| Formula | Space group | Method | Result |
|---|---|---|---|
| Ag2Au5Zn4 | P-1 | r2SCAN | mean net atomic charge of Ag from Bader analysis 0.04 e; mean net atomic charge of Au from Bader analysis -0.43 e; mean net atomic charge of Zn from Bader analysis 0.52 e |
| Cs₃Cu₃As₂ | R-3m | r2SCAN+rVV10 | mean net atomic charge of Cs from Bader analysis 0.71 e; mean net atomic charge of Cu from Bader analysis -0.04 e; mean net atomic charge of As from Bader analysis -1.00 e |
| MgRhAuZn | F-43m | r2SCAN | mean net atomic charge of Mg from Bader analysis 1.62 e; mean net atomic charge of Rh from Bader analysis -0.89 e; mean net atomic charge of Au from Bader analysis -1.16 e; mean net atomic charge of Zn from Bader analysis 0.43 e |
| Rb₆AuI₅ | C2/m | r2SCAN+rVV10 | mean net atomic charge of Rb from Bader analysis 0.82 e; mean net atomic charge of Au from Bader analysis -0.81 e; mean net atomic charge of I from Bader analysis -0.82 e |
| Rb₂BaPt₂(CN)₈ | P4/mmm | r2SCAN | mean net atomic charge of Rb from Bader analysis 0.90 e; mean net atomic charge of Ba from Bader analysis 1.74 e; mean net atomic charge of Pt from Bader analysis 0.63 e; mean net atomic charge of C from Bader analysis 0.85 e; mean net atomic charge of N from Bader analysis -1.45 e |
| SrCaRhZn | R3m | r2SCAN+rVV10 | mean net atomic charge of Sr from Bader analysis 1.10 e; mean net atomic charge of Ca from Bader analysis 0.96 e; mean net atomic charge of Rh from Bader analysis -1.69 e; mean net atomic charge of Zn from Bader analysis -0.37 e |
| SrAg₃Ni₄O₁₂ | Im-3 | r2SCAN+U | mean net atomic charge of Ag from Bader analysis 1.28 e; mean net atomic charge of Sr from Bader analysis 1.62 e; mean net atomic charge of Ni from Bader analysis 1.49 e; mean net atomic charge of O from Bader analysis -0.95 e |
| Lu₅Ga₃ | P6₃/mcm | r2SCAN | mean net atomic charge of Lu from Bader analysis 1.28 e; mean net atomic charge of Ga from Bader analysis -2.13 e |
| BaSrAu | P3m1 | r2SCAN+rVV10 | mean net atomic charge of Ba from Bader analysis 0.93 e; mean net atomic charge of Sr from Bader analysis 0.87 e; mean net atomic charge of Au from Bader analysis -1.80 e |
| Gd3BiSn4O14 | R-3m | r2SCAN | mean net atomic charge of Gd from Bader analysis 2.21 e; mean net atomic charge of Bi from Bader analysis 1.99 e; mean net atomic charge of Sn from Bader analysis 2.58 e; mean net atomic charge of O from Bader analysis -1.35 e |
| Sc2Co2CuZn5 | P4/mbm | r2SCAN | mean net atomic charge of Sc from Bader analysis 1.50 e; mean net atomic charge of Co from Bader analysis -0.73 e; mean net atomic charge of Cu from Bader analysis -0.22 e; mean net atomic charge of Zn from Bader analysis -0.26 e |
| SrAl₂Sb₂O₇ | R32 | r2SCAN | mean net atomic charge of Sr from Bader analysis 1.71 e; mean net atomic charge of Al from Bader analysis 2.56 e; mean net atomic charge of Sb from Bader analysis 1.87 e; mean net atomic charge of O from Bader analysis -1.51 e |
| PuBi2 | Cmcm | r2SCAN+rVV10 | mean net atomic charge of Pu from Bader analysis 1.20 e; mean net atomic charge of Bi from Bader analysis -0.60 e |
| Ca₂Pd₇In₁₂ | P-6 | r2SCAN | mean net atomic charge of Ca from Bader analysis 1.45 e; mean net atomic charge of Pd from Bader analysis -0.91 e; mean net atomic charge of In from Bader analysis 0.29 e |
| La₂Ni₃RuGe₄ | P-4m2 | r2SCAN | mean net atomic charge of La from Bader analysis 1.54 e; mean net atomic charge of Ni from Bader analysis -0.43 e; mean net atomic charge of Ru from Bader analysis -0.58 e; mean net atomic charge of Ge from Bader analysis -0.31 e |
| Sr₂ZnGa₇ | P-4m2 | r2SCAN | mean net atomic charge of Sr from Bader analysis 1.37 e; mean net atomic charge of Zn from Bader analysis -0.15 e; mean net atomic charge of Ga from Bader analysis -0.37 e |
| C₁₄H₁₂F₂N₄S₂ | P-1 | r2SCAN+rVV10 | mean net atomic charge of C from Bader analysis 0.37 e; mean net atomic charge of H from Bader analysis 0.07 e; mean net atomic charge of N from Bader analysis -1.28 e; mean net atomic charge of S from Bader analysis 0.20 e; mean net atomic charge of F from Bader analysis -0.68 e |
| BaNi₉As₅ | P6₃/mmc | r2SCAN | mean net atomic charge of Ba from Bader analysis 1.35 e; mean net atomic charge of Ni from Bader analysis 0.03 e; mean net atomic charge of As from Bader analysis -0.32 e |
| Zr₃Rh₂PdIn₂Al | Amm2 | r2SCAN | mean net atomic charge of Zr from Bader analysis 1.58 e; mean net atomic charge of Rh from Bader analysis -1.96 e; mean net atomic charge of Pd from Bader analysis -1.79 e; mean net atomic charge of In from Bader analysis -0.17 e; mean net atomic charge of Al from Bader analysis 1.33 e |
| Cs₃Na₂InI₆ | C2/m | r2SCAN+rVV10 | mean net atomic charge of Cs from Bader analysis 0.80 e; mean net atomic charge of Na from Bader analysis 0.88 e; mean net atomic charge of In from Bader analysis 0.63 e; mean net atomic charge of I from Bader analysis -0.80 e |
| Rb3U2Ge2O11 | P21/c | r2SCAN+U | mean net atomic charge of Rb from Bader analysis 0.89 e; mean net atomic charge of U from Bader analysis 2.98 e; mean net atomic charge of Ge from Bader analysis 2.45 e; mean net atomic charge of O from Bader analysis -1.23 e |
| LaAu₂GaSi | P4/nmm | r2SCAN | mean net atomic charge of La from Bader analysis 1.64 e; mean net atomic charge of Au from Bader analysis -1.15 e; mean net atomic charge of Ga from Bader analysis 0.33 e; mean net atomic charge of Si from Bader analysis 0.33 e |
| LaScZn | P4/nmm | r2SCAN | mean net atomic charge of La from Bader analysis 1.01 e; mean net atomic charge of Sc from Bader analysis 1.27 e; mean net atomic charge of Zn from Bader analysis -2.28 e |
| SrScGa | P4/nmm | r2SCAN | mean net atomic charge of Sr from Bader analysis 0.86 e; mean net atomic charge of Sc from Bader analysis 1.24 e; mean net atomic charge of Ga from Bader analysis -2.09 e |